DFT results

| Crystal | System | Theory | Remark | Mean surface-adsorbate N-Hf bond length [angstrom] | Mean Bader charge of the largest adsorbed fragment of a molecule [e] | Change in the cell's dipole moment from the uninhibited surface (positive if its positive end points outward) [e Å] |
|---|---|---|---|---|---|---|
| unpassivated a-HfO₂ slab without adsorbates | full inhibitor layer of aniline (bound by aniline → C6H6N* + H*), 1.19 nm² cell, 1.7 molecules per nm² | r2SCAN+rVV10 | one patch of a glass that a learned potential made; some protons have moved | 2.24 | -0.28 | 0.41 |